Computed values

With r2SCAN+SOC, we obtain for W2ZrHfSi4 (space group No. 47) a volume per atom of 16 Å3/atom.
With MGGAC, we obtain for Rh2CoSe4 (space group No. 12) a magnetic moment per atom of 0.4 Bohr magnetons per atom.
With vdW-DF-C09, we obtain for CdAs2S4 (space group No. 166) an effective mass of electrons of 0.21 m0.
With r²SCAN, we obtain for SiCP2 (space group No. 1) a volume per atom of 16 Å3/atom.
Calculations on Co4FePtNi12 (space group P-1) (+2% uniaxial strain along [100], other dimensions held) with GGA-PBEsol yield a DOS near E_F (about ±0.4 eV) of 1.238 states/eV per atom, an electron spin polarization in an energy window around E_F of -64.67 %, a maximum site-projected spin moment of 2.754 μB, an elastic strain energy of 5.288 meV/atom and an axial stress under uniaxial loading (tensile positive) of 7.532 GPa.
With MACE-MPA-0 (machine-learned potential), we obtain for AuAl8 (space group I4/mmm) a stiffness matrix element C44 of 16.23 GPa, an isotropic Poisson ratio (VRH) of 0.395, a v_L (polycrystal) of 4.920 km/s, a transverse wave speed c_T in a polycrystalline solid of 2.051 km/s and a Debye temperature from elastic constants of 271.6 K.
With r²SCAN, we obtain for Au3TeO3F3 (space group No. 146) a mass density of 8.392 g/cm3, an average nearest-neighbour interatomic distance of 2.042 Å, an a of 6.079 Å, a lattice constant c of 15.27 Å and an average distance from the Au site to its first coordination shell of 2.556 Å.
With GGA-PBEsol, we obtain for Ni8Nb (space group No. 139) (biaxial ε_∥ = -0.75%, (100) plane) a lattice constant c of 3.516 Å, a mass density of 9.505 g/cm3, an average nearest-neighbour interatomic distance of 2.443 Å, a shortest Nb–neighbor distance in the first coordination shell of 2.501 Å, a largest Nb–ligand distance in the first coordination shell of 2.534 Å and an out-of-plane strain ε_⊥ for the (100) orientation of 0.630 %.
Calculations on InGdSe2 (space group No. 166) with r²SCAN yield a volume per atom of 29 Å3/atom.
With GGA-PBEsol, we obtain for H4SnNI3 (space group No. 146) a hole eff. mass (directional harmonic avg.) of 0.156 m0.
With r²SCAN, we obtain for In2Sr3O5Se (space group No. 123) a volume per atom of 18 Å3/atom.
With HSE, we obtain for Ni3Sb2 (space group No. 72) a volume per atom of 15 Å3/atom.
Calculations on alpha-GaAgO2 (uniaxial [0001] strain of +0.8%) with HSE yield a mean transverse strain ε_trans of -0.169 %.
With SevenNet-l3i5 (machine-learned potential), we obtain for AlNi2Mg (space group No. 123) a volume per atom of 13 Å3/atom.
Calculations on LiPt8 (space group No. 139) with r2SCAN+SOC yield a volume per atom of 15 Å3/atom.
With r²SCAN, we obtain for brannerite-type ZnV2O6 (space group C2/m) (-1.5% biaxial strain in the (010) plane) a largest O–ligand distance in the first coordination shell of 1.851 Å and an out-of-plane strain ε_⊥ for the (010) orientation of 1.078 %.
Calculations on BaSrZrTiO6 (space group P4mm) with r²SCAN yield a ΔH_f of -3.5 eV/atom.
Calculations on Sc4SiSe3 (space group No. 65) with GGA-PBEsol yield a Debye temperature from elastic constants of 411.9 K.
With GGA-PBEsol, we obtain for AuNi2Hf2 (space group No. 127) (biaxial ε_∥ = -2%, (100) plane) a DOS near E_F (about ±0.2 eV) of 0.509 states/eV per atom, an elastic strain energy of 11.42 meV/atom and an avg. in-plane stress (+ = tension) of -6.136 GPa.
With GLLB-SC, we obtain for CsGeTaS5 (space group No. 2) (biaxial ε_∥ = +3.6%, (001) plane) a calculated VBM–CBM gap of 2.3 eV. Measurements on unstrained CsGeTaS5 (triclinic) find a band gap of 1.99 eV.
Calculations on ordered Cs0.5Na0.5Br (space group No. 129) (biaxial ε_∥ = +0.75%, (001) plane) with mTASK (remark: doubtful) yield a hole eff. mass (directional harmonic avg.) of 1.608 m0.
Calculations on GaAs5 (space group Cc) (at 6 GPa) with HSE06+D3(BJ) yield a DOS near E_F (about ±0.4 eV) of 0.256 states/eV per atom.
With r²SCAN, we obtain for Sr2CdPBi (space group No. 11) a calculated minimum direct band gap of 0.426 eV.
With PET-OMat-S (machine-learned potential), we obtain for La3ScSb5 (space group P63/mcm) a compression modulus of 59 GPa.